Calculated properties

dielectric-dependent range-separated hybrid r2SCAN predicts that Re on W's site in free-standing monolayer WSe2 (2H) under 2% biaxial tension (remark: such values missed their lab check) has a transition level above valence band (+1/0) of 1.35 eV, a transition level below conduction band (+1/0) of 0.94 eV, a transition level relative to the vacuum level (+1/0) of -4.49 eV, a transition level above valence band (0/-1) of 2.17 eV, a transition level below conduction band (0/-1) of 0.11 eV and a transition level relative to the vacuum level (0/-1) of -3.67 eV.
RPBE on r2SCAN+rVV10 geometries predicts that a single Pd adatom on free-standing monolayer h-BN with one B monovacancy under 6% biaxial tensile strain (remark: not checked against measurements; leaving the opening costs more) has a barrier to pass through the sheet from where it lands of 0.73 eV.
rev-vdW-DF2 predicts that the decomposition step of surface-bound cyclic CH₂CH₂CH₂CH₂CH₂CH₂CH₂CH₂ to cyclic CH₂CH₂CH₂CH₂CH₂CH₂CH₂CH plus adsorbed H on Rh(111) (remark: this method missed its lab check) has an activation barrier from the adsorbed reactant of 0.69 eV and an energy of the transition state relative to the gas-phase reactant of -0.18 eV.
transition-state theory on rev-vdW-DF2//r2SCAN+rVV10 predicts that the reaction Hf(NMe2)4 → C8H23HfN4* + H* (by C-H scission; Hf(NMe2)4 = tetrakis(dimethylamido)hafnium) at a full inhibitor layer of acetylacetone (enol) (bound by Hacac → C5H7O2* + H*; 2.6 per nm²) on clean C54-TiSi₂(001) surface (1.57 nm² cell, gas at 10 Pa) (remark: not checked against measurements; the slab has a lower form; with estimated vibrations) has a Arrhenius activation energy of the reaction from the adsorbed state (250 °C) of 1.76 eV, a log10 of the rate constant of the reaction from the adsorbed state in s⁻¹ (250 °C) of -8.8 and a log10 of the reaction probability per collision (250 °C) of -23.2.
r2SCAN-D4//ωB97X-D3(BJ) gives the oxidative-addition pathway from Ir(acac)(CO)₂ + Si₂H₆ to Ir(SiH₃)₂(acac)(CO)₂ in the gas phase (acac: acetylacetonate) (remark: the same calculation in ωB97M-V missed its lab check on transition metals' reaction enthalpies) a reaction enthalpy at 298 K of -60.1 kJ/mol.
r2SCAN gives B on C's site at the C core of the Frank partial of vacancy type in SiC (space group P63mc) (4H polytype, Burgers vector 1/4[0001], line along ⟨11-20⟩, fault plane (0001), lowest core structure found, one defect per 12.3 Å of line) (remark: this method missed its lab check in Si) a binding energy to the dislocation (positive if they attract, Fermi level 0.57 eV above the valence band) of 3.38 eV and a binding energy to the dislocation (positive if they attract, Fermi level 1.74 eV above the valence band) of 2.07 eV.
RPBE predicts that phosphorus substituted for aluminum at the coincidence-site-lattice (CSL) interface of NiAl(110) and Ru(0001) (one solute atom per 0.93 nm², matched at 8:15 surface cells, rotated by 30°, Ru strained by -0.2% and -2.2%) (remark: the same calculation in r2SCAN missed its lab check; an idealized interface, with no sites tried inside the Ru; the conductor would break within itself first) has a Rice-Wang change in the work of separation per solute atom (negative if embrittling) (solute on the NiAl fracture surface) of -0.46 eV.
scalar-relativistic LDA predicts that an isolated pair of neutral Ba and Ir atoms (lowest electronic state found, relative to the separate atoms) (remark: not checked against measurements) has an interaction energy (0.4 Å apart) of 8957.2 eV, an interaction energy (0.45 Å apart) of 6241.2 eV, an interaction energy (0.5 Å apart) of 4501.2 eV, an interaction energy (0.6 Å apart) of 2488.7 eV, an interaction energy (0.7 Å apart) of 1426.8 eV and an interaction energy (0.8 Å apart) of 850.7 eV.
r2SCAN gives a Ga atom (neighbours O at 1.80, 1.83 and 1.84 Å; nearest metal Ga at 2.60 Å; 1.94 Å from the defect) at an O vacancy (charge +1; the missing O was bonded to 3 Ga; nearest metals Ga at 1.6 Å, Ga at 1.9 Å, Ga at 2.7 Å, Zn at 3.2 Å and Zn at 3.2 Å) in amorphous Ga-Zn mixed oxide with a molar Ga-to-Zn ratio of 1:1 (remark: a learned potential made the glass; this form is never the stable one in HSE06) a net s spin on the atom (in its PAW sphere) of 0.038 electrons, a net p spin on the atom (in its PAW sphere) of 0.080 electrons and a net d spin on the atom (in its PAW sphere) of 0.017 electrons.
r2SCAN ΔSCF on r2SCAN+rVV10 geometries predicts that an S atom (in a molecule with no bond to the surface; bonded to 3 O and C) of intact adsorbed MeSO3H on OH-terminated amorphous SiO₂ (4.1 OH nm⁻²) (coverage 0.69 per nm²) (remark: not checked against measurements; one small patch, and a learned potential made the glass; the surface is metastable, as it has a lower form) has a core-level S 2p3/2 binding-energy shift (relative to S bonded to 3 O and C in gaseous MeSO3H) of -0.56 eV, an initial-state part of the S 2p3/2 shift (relative to S bonded to 3 O and C in gaseous MeSO3H) of 0.36 eV and a final-state (screening) part of the S 2p3/2 shift (relative to S bonded to 3 O and C in gaseous MeSO3H) of -0.92 eV.
HSE06 on r2SCAN+rVV10 geometries predicts that Pca2₁ HfO₂ with 12.5% Ti on the cation sites (stress-free, one quasi-random Hf28Ti4O64 cell) (remark: not checked against measurements) has a calculated band gap (counting any defect levels) of 4.59 eV.
harmonic transition-state theory on rev-vdW-DF2 gives the reaction Ni(iPr-amd)* → Ni* + iPr-amd* on Al/Ni-terminated NiAl(110) (iPr-amd: N,N'-diisopropylacetamidinate) (remark: this method missed its lab check on barriers) a log10 of the forward rate constant in s⁻¹ (200 °C) of 2.5, a log10 of the forward rate constant in s⁻¹ (300 °C) of 4.2, a log10 of the forward rate constant in s⁻¹ (400 °C) of 5.4 and a log10 of the backward rate constant in s⁻¹ (300 °C, per site at unit coverages) of 6.5.
LAK on r2SCAN geometries predicts that a Ga atom (neighbours O at 1.86, 1.87, 1.91 and 1.92 Å; nearest metal Ga at 2.78 Å; 1.9 Å from the defect) at an O vacancy (charge +1; the missing O was bonded to 3 Ga; nearest metals Ga at 1.7 Å, Ga at 1.9 Å, Ga at 2.1 Å, Ga at 3.0 Å and Ga at 3.5 Å) in a-Ga₂O₃ (remark: not checked against measurements; a learned potential made the glass; the isotropic part lacks core polarization; this form is never the stable one in HSE06) has an isotropic ⁶⁹Ga hyperfine coupling of 295 MHz, a principal ⁶⁹Ga hyperfine value (smallest in size) of 275 MHz, a principal ⁶⁹Ga hyperfine value (middle in size) of 277 MHz and a principal ⁶⁹Ga hyperfine value (largest in size) of 334 MHz.
r2SCAN on r2SCAN+rVV10 geometries predicts that a free-standing (0001) film of 4 cation layers cut from layered hexagonal (P63/mmc) AlN (indexed on a 3.3 × 3.3 × 4.1 Å cell, bare) (remark: not checked against measurements) has a surface energy (mean of both faces) of 0.96 J/m2, an energy relative to the bulk wurtzite (P63mc) phase of 503.2 meV per cation, an energy of the crystal that it was cut from relative to the bulk wurtzite (P63mc) phase of 221.8 meV per cation and a magnitude of the difference between its faces' vacuum levels of 0.00 eV.
rev-vdW-DF2 predicts that Ti(CH3)Cp2 adsorbed on Al-terminated Al3Ti(110) (remark: this method missed its lab check) has a formation energy (against Ti(s), CH4(g) and H2(g)) of 9.89 eV.
HSE06 gives molybdenum substituting for tantalum in orthorhombic tritantalum pentanitride (on the 8f site with 6 N neighbours at a mean 2.09 Å, with the pure elements as reservoirs) (remark: a hybrid suits this metal reservoir poorly; not checked against measurements) a formation energy with Fermi level in mid gap of 2.61 eV, a most stable charge with Fermi level in mid gap of 1 e, a formation energy with Fermi level at valence band top (charge +1) of 1.47 eV, a formation energy with Fermi level at valence band top (charge 0) of 3.14 eV and a formation energy with Fermi level at valence band top (charge -1) of 5.09 eV.